bare (0001) β-Si$_{3}$N$_{4}$, surface N atom (bonded to 2 Si, and to W of the adsorbate; 0.3 Å below the adsorbate-free surface's top heavy atom; one of 2 alike) beside the adsorbed product of the step WF5* → WF4* + F* (earlier: WF6 dissociates at its bond to F), coverage 0.67 per nm² | HSE06 ΔSCF on r2SCAN+rVV10 geometries (remark: its lab check passed, but had no case like this; the surface is metastable, as it has a lower form; the product may have lower forms; less sure, as electrons probably drifted into a level that the hole pulls down) | N 1s binding energy (referenced to the vacuum level of the adsorbate-free surface, calibrated to one measured line): 403.37 eV | N 1s core-level shift with respect to the substrate line: 0.71 eV